- Sc₂ZrZnC in P4/mmm: r2SCAN meta-GGA product of resistivity and electron mean free path along the least favourable axis 37.9 ×10⁻¹⁶ Ω m²
- MoNi₄Ru in C2/m: r2SCAN meta-GGA formation enthalpy 0.03 eV per atom
- Li₂CaTa₂O₇ in Cmcm: r2SCAN meta-GGA electric field gradient (EFG) Vzz at lithium nuclei -0.128 ×10²¹ V/m², asymmetry parameter of the electric field gradient at Li 0.08, size of the Li NMR quadrupolar coupling CQ 0.124 MHz, highest Li NQR frequency 0.062 MHz, electric field gradient (EFG) Vzz at calcium nuclei -3.04 ×10²¹ V/m², asymmetry parameter of the electric field gradient at Ca 0.40
- PdAu₂ in R3̄m: HSE06 hybrid DFT calculated band gap Eg 0.00 eV
- Sc5Pd2Pt in I4/mcm: r2SCAN meta-GGA electric field gradient (EFG) Vzz at palladium nuclei 13.7 ×10²¹ V/m², asymmetry parameter of the electric field gradient at Pd 0.28, size of the Pd NMR quadrupolar coupling CQ 218 MHz, highest Pd NQR frequency 64.5 MHz
- Rb₂LiRuF₆ in Fm3̄m: r2SCAN meta-GGA calculated band gap Eg 0.81 eV
- UHg₂ in P6/mmm: r2SCAN meta-GGA R(450 nm) 60 %, R(550 nm) 61 %, R(633 nm) 61 %, R(650 nm) 62 %
- Sc₃WMn₈ in P1: r2SCAN meta-GGA plasma frequency 1.07 eV, Fermi-surface rms average of vF 0.96 ×10⁵ m/s, figure of merit ρ0λ 44.7 ×10⁻¹⁶ Ω m², lowest Drude plasma frequency 0.91 eV, ħω_p (max) 1.19 eV, electrical resistivity times electron mean free path (ρ·λ) for transport along the best axis 38.3 ×10⁻¹⁶ Ω m²
- Cs₄K₂CuSi₂O₈ in P4₂/mnm: r2SCAN+U saturation magnetisation μ_0M_s 0.035 T
- Cs2NaScH6 in Fm-3m: r2SCAN meta-GGA splitting of the top two valence bands 0.00 eV
- YIrGe in Pnma: r2SCAN meta-GGA Re(ε) at 633 nm 7.1, imaginary permittivity ε″ at 633 nm 13
- Rb₂HfS₃ in Cmcm: HSE06 hybrid DFT calculated Eg (direct) 2.83 eV, calculated Eg^SOC 2.83 eV, calculated lowest direct bandgap including spin-orbit interaction 2.83 eV